First-principles data

V(110)–Ga-terminated Ti₂GaC(0001) interface by r²SCAN+rVV10 => work of interfacial separation per unit area 4.11 J/m2, W_adh (upper limit 2 × metal surface energy) 4.11 J/m2, Young's contact angle 66.0 deg, interface distance d_int 2.14 Å